First-principles data

formula  case  functional  remark  initial-state contribution to the Zn 1s binding energy shift from the average over Zn atoms in the defect-free film [eV]  defect-induced initial-state shift in the Zn 1s binding energy of the same atom [eV]
a-InZnO (In:Zn = 1:5)  Zn atom (bonded to 5 O; 3.94 Å from the defect) at an O vacancy holding two H (charge +2; as one H on metal and a hydroxyl; the missing O was bonded to 4 Zn; nearest metals Zn at 1.9 Å, Zn at 2.0 Å, Zn at 2.2 Å, Zn at 2.4 Å and Zn at 2.7 Å)  r²SCAN  not checked against measurements; a learned potential made the glass; without the cell's charged background, about 0.2 eV higher per unit of positive charge; with the core hole its sign may differ  -0.55  0.03
a-GaZnO (Ga:Zn = 1:2)  Zn atom (bonded to 4 O; 2.55 Å from the defect) at interstitial H (charge +1; as a hydroxyl; nearest metals Zn at 2.2 Å, Ga at 2.5 Å, Zn at 2.5 Å, Zn at 2.9 Å and Ga at 3.0 Å)  r²SCAN  not checked against measurements; a learned potential made the glass; without the cell's charged background, about 0.2 eV higher per unit of positive charge; with the core hole its sign may differ  0.34  0.46